Calculated properties

With r2SCAN+rVV10, we obtain for the etch reaction Cu(s) + HI(g) + PMe3(g) → CuI(PMe3)(g) + 0.5 H2(g) of bulk-phase Cu [Fm-3m] an overall reaction energy per atom removed of -0.47 eV.
With RPBE on rescaled rev-vdW-DF2 geometries, we obtain for the Zn_Ni defect 0.7 Å beneath the Si-terminated (111) surface of NiSi2 (Zn relaxes off the site) (remark: the same calculation in rev-vdW-DF2 missed its lab check on pure metals) a substitution energy of Zn for Ni relative to solid Zn and ferromagnetic bulk Ni of 1.88 eV and an energy of the impurity at this site relative to the same kind of site 3.8 Å deep (negative means more stable here) of -1.04 eV.
With HSE06 on r2SCAN geometries, we obtain for an O atom (bonded to 2 Ga and 1 Zn; 3.24 Å from the defect) at an O vacancy (charge +2; the missing O was bonded to 2 Ga and 1 Zn; nearest metals Zn at 1.9 Å, Ga at 2.2 Å, Zn at 2.5 Å, Zn at 2.6 Å and Ga at 2.9 Å) in amorphous phase of In-Ga-Zn-O with 1:1:2 cation stoichiometry (remark: such values missed their lab check; a learned potential made the glass; includes a lasting rearrangement of the glass) a ¹⁷O quadrupolar coupling constant C_Q of -3.12 MHz.
Calculations on the reaction MoO2Cl2 → MoO2Cl* + Cl* at a full inhibitor layer of isopropanol (bound by iPrOH → C3H7O* + ½ H2; 3.9 per nm²) on bare Mo(110) (1.54 nm² cell, gas at 10 Pa) with transition-state theory on optB88-vdW//r2SCAN+rVV10 (remark: not checked against measurements; an upper limit; the inhibitors move aside, over an unknown barrier; with estimated vibrations) yield a log10(net TOF / s⁻¹) at 250 °C, without competing reactions of 4.2, a log10(net TOF / s⁻¹) at 400 °C, without competing reactions of 4.2 and a log10(net TOF / s⁻¹) at 550 °C, without competing reactions of 4.1.
Calculations on pseudomorphic vanadium on aluminum (110) (1 monolayer) with r2SCAN+rVV10 yield a work function Φ of 3.91 eV, a shortest distance between the first layer and substrate Al atoms of 2.63 Å, an absolute value of the Hirshfeld-projected spin moment per atom, top layer of 2.90 μ_B and a d-band center (εd) of the topmost layer relative to EF of 0.89 eV.
Calculations on the reaction O-Hf(NEtMe)3* + H2Se → O-Hf(NEtMe)2(SeH)* + HNEtMe (co-reactant's ligand exchange; following O-H* + Hf(NEtMe)4 → O-Hf(NEtMe)3* + HNEtMe; the grafted Hf is bonded to one O and one OH of the surface) on hydroxylated (101) surface of α-cristobalite SiO2, 4.9 OH nm⁻², all single silanols (1.63 nm² cell) with r2SCAN+rVV10 yield a Bader net atomic charge on the reacting Hf atom, transition state of 2.53 e, a Bader net atomic charge on the reacting N atom, transition state of -1.20 e, a Bader net atomic charge on the reacting Se atom, transition state of -0.34 e and a Bader net atomic charge on the reacting H atom, transition state of 0.27 e.
Calculations on the etch step (*N)3SiF + H2O(g) → (*N)2SiF(OH) + *NH (H2O breaking the Si-N back bond) on amorphous Si3N4 with 4.3 F and 4.3 NH per nm² (at the Si that starts bonded to F at 1.58, N at 1.73, N at 1.77 and N at 1.80 Å, whose 1.80 Å bond breaks, 1.16 nm² cell) with HSE06-D3(BJ)//r2SCAN+rVV10 (remark: r2SCAN+rVV10 missed its lab check on barriers; a higher saddle may lie on the way; its edge-sharing tetrahedra may be unusually reactive; one patch of a glass that a learned potential made; one site of one small amorphous model; the surface is metastable, as it has a lower form) yield an energy barrier from the adsorbed reactants to the transition state of 0.95 eV, an ETS (relative to separated reactants) of 0.33 eV and a reverse barrier height of 1.92 eV.
Calculations on an O vacancy capturing one H in amorphous In-Zn-O (In:Zn = 2:1) (mean over sites) with HSE06 + transition-state theory with r2SCAN prefactors (remark: a learned potential made the glass; not checked against measurements; in r2SCAN it would probably ionise first at some sites) yield a lg(k/s⁻¹) at 100 °C of the lowest-barrier reaction turning metal-bound H into hydroxyl, q = +1 of -2.0, a lg(k/s⁻¹) at 250 °C of the lowest-barrier reaction turning metal-bound H into hydroxyl, q = +1 of 2.3 and a lg(k/s⁻¹) at 400 °C of the lowest-barrier reaction turning metal-bound H into hydroxyl, q = +1 of 4.7.